DFT results

Task: estimate the r2SCAN+rVV10 result for a free-standing (100) film of 8 cation layers cut from rock salt (Fm-3m) MgO (2×2 cell, with 5 H2O taken up on each face per 35 Å² cell) (remark: not checked against measurements).
Answer: surface stress along the 5.92 Å cell edge (tensile positive) 0.83 N/m, diagonal component of the surface stress tensor perpendicular to the 5.92 Å lattice vector (tension taken as positive) 0.83 N/m and absolute in-plane shear surface stress parallel to the 5.92 Å cell edge 0.16 N/m